With HSE06 ΔSCF on r2SCAN+rVV10 geometries, we obtain for a surface Ga atom (bonded to 4 N, and to Ga of the adsorbate; 1.1 Å below the adsorbate-free surface's top heavy atom) beside reacted GaMe3 (split into CH3Ga (on Ga and N) and 2 × CH3 (on Ga)) on clean GaN(101̄0) surface (adsorbate coverage of 1.01 per nm²) (remark: its lab check passed, but had no case like this; its calibration, in a metal, may not carry over; other products may be lower) a Ga 2p3/2 binding energy (referenced to the vacuum level of the adsorbate-free surface, calibrated to one measured line) of 1121.67 eV.